Simulation summary

At the r2SCAN level, TaNiTe2 (Pmna) shows a K0 of 33 GPa.
At the HSE06 level, K3Sc3PoSe5 (Cm, #8) shows a calculated lowest direct bandgap of 2.71 eV and a calculated band-gap energy (incl. SOC) of 1.67 eV.